HSE06 ΔSCF on r2SCAN+rVV10 geometries run on hydroxylated α-Al2O3(0001) (15.3 bridging OH/nm²), C atom (in a molecule with no bond to the surface; bonded to O and Ru; one of 3 alike) of intact adsorbed tricarbonyl(2,3-dimethylbutadiene)ruthenium, areal coverage of 0.73 per square nanometer (remark: its lab check passed, but had no case like this) finished: core-level C 1s binding energy (from the vacuum level of the adsorbate-free surface, calibrated to one measured line) = 292.23 eV
HSE run on As vacancy near the Al2O3/cation-terminated In0.5Ga0.5As(001) interface, 2.0 Å deep in In0.5Ga0.5As, measured from interface 1 (upper cation-terminated (001) face of In0.5Ga0.5As against Al2O3), 2 Ga + 2 In neighbours (remark: one site in one model; includes a wider rearrangement of the stack; this method missed its lab check) finished: effective correlation energy U (charge +2) = -1.30 eV, effective correlation energy U (charge +1) = 1.80 eV, effective correlation energy U (charge 0) = -0.16 eV, effective correlation energy U (charge -1) = 1.38 eV
GGA-PBEsol run on single Mg adatom on uncoated GaN(10-10), adsorbed without reacting with the surface (remark: the same calculation in r2SCAN+rVV10 missed its lab check; the intact adatom is only metastable) finished: binding energy against the free atom (positive if bound) = 1.66 eV
DD-r2SCAN run on monoclinic zirconium dioxide (P2_1/c), manganese incorporated on the zirconium sublattice, net spin moment: 4 μB for charge -1, 5 μB for charge -2 (remark: such values missed their lab check) finished: vertical emission energy if radiative (electron capture at charge -1) = 1.34 eV, vertical photoionization energy (electron release from charge -2) = 4.43 eV
LAK on r2SCAN geometries run on amorphous In-Ga-Zn-O (In:Ga:Zn = 2:3:1), O atom (bonded to 1 In, 1 Ga and 1 Zn; 3.60 Å from the defect) at an O vacancy (charge 0; the missing O was bonded to 1 In and 2 Ga; nearest metals Ga at 1.7 Å, Ga at 1.8 Å, In at 2.6 Å, In at 3.2 Å and Zn at 3.5 Å) (remark: such values missed their lab check; a learned potential made the glass) finished: quadrupole coupling C_Q of ¹⁷O = 4.47 MHz
r2SCAN+rVV10//rev-vdW-DF2 run on N2O* → NO* + N* on Rh(111) precovered with 3.0 PF3/nm², lateral cell area: 1.01 nm² (remark: not checked against measurements; the slab's lower magnetic state isn't used) finished: reaction energy (each species adsorbed separately) = -2.13 eV
r2SCAN+rVV10 run on InMe3 adsorbed on bare Ni(100), molecularly adsorbed at 1.04 per nm² (remark: at best metastable, as a reacted form is lower in r2SCAN+rVV10) finished: deformation energy of the surface = 0.14 eV, deformation energy of the adsorbate = 0.13 eV, interaction energy of the deformed adsorbate and surface = -1.04 eV, nonlocal dispersion term of the adsorption energy = -0.42 eV
r²SCAN run on alpha-quartz silicon dioxide (P3_221), germanium incorporated on the silicon sublattice neighboring sulfur incorporated on the oxygen sublattice, most stable geometry for each charge state (remark: the supercell may bias an open shell's anisotropy; not checked against measurements) finished: slope of the formation energy with tensile biaxial strain in the (001) plane (charge +1, Fermi level at the valence band top) = -59 meV/%, slope of the formation energy with tensile strain under uniaxial stress along [100] (charge +1, Fermi level at the valence band top, minimum over orientations) = -58 meV/%, slope of the formation energy with tensile strain under uniaxial stress along [100] (charge +1, Fermi level at the valence band top, maximum over orientations) = -8 meV/%
r²SCAN run on cadmium sulphide (CdS) (F-43m), fully relaxed (111)[1-10] shear deformation finished: distance between the Cd-S neighbours that the load stretches most (at 36.8% shear strain) = 2.591 Å, distance between the Cd-S neighbours that the load stretches most (at 38.5% shear strain) = 2.595 Å
HSE run on interstitial O near the interface of amorphous Al2O3 on amorphous In3GaZn2O8, 1.5 Å into the amorphous Al2O3 from interface 2, bonded to 2 O at charge +2, bonded to 2 Al + 1 Ga at charge -2, Fermi level at the VBM of amorphous In3GaZn2O8, against O2 molecules (remark: one site in one model; not converged with the cell's size; not checked against measurements) finished: formation energy (charge +2) = -0.30 eV
r²SCAN run on amorphous In-Ga-Zn-O (In:Ga:Zn = 2:1:2), O atom (neighbours In at 2.02 Å (which has 5 O), In at 2.16 Å (5 O), In at 2.24 Å (4 O); 3.88 Å from the defect) at an O vacancy holding one H (charge -1; as H on metal; the missing O was bonded to 3 In and 1 Ga; nearest metals Ga at 1.8 Å, In at 2.2 Å, In at 2.4 Å, In at 2.5 Å and Ga at 3.4 Å) (remark: such values missed their lab check; a learned potential made the glass; it may ionize in a larger cell; metals trap two of the electrons, and in HSE06 such forms are almost never as stable as charge +1) finished: quadrupole coupling C_Q of ¹⁷O = -2.68 MHz, field-gradient asymmetry η = 0.75
r²SCAN run on diamond-cubic Ge (Fd-3m), C on Ge's site next to N on Ge's site, in its lowest form at each charge finished: lowest principal value of the elastic dipole (positive if it expands the crystal) (charge -1, Fermi level at the valence band top) = -24.2 eV, middle principal value of the elastic dipole (positive if it expands the crystal) (charge -1, Fermi level at the valence band top) = -24.2 eV, highest principal value of the elastic dipole (positive if it expands the crystal) (charge -1, Fermi level at the valence band top) = 0.1 eV